According to harmonic transition-state theory on r2SCAN+rVV10//rev-vdW-DF2, the surface dissociation step CH2NH2* + * → CHNH2* + H* on Al/Sc-terminated Al3Sc(111) (remark: the same calculation in rev-vdW-DF2 missed its lab check on barriers) has a 200 °C forward rate constant, log10(k/s⁻¹) of 1.8, a 300 °C forward rate constant, log10(k/s⁻¹) of 3.8, a 400 °C forward rate constant, log10(k/s⁻¹) of 5.1 and a log₁₀(k_−1/s⁻¹), reverse step, per site with θ = 1 for each reacting adsorbate, T = 300 °C of 0.7.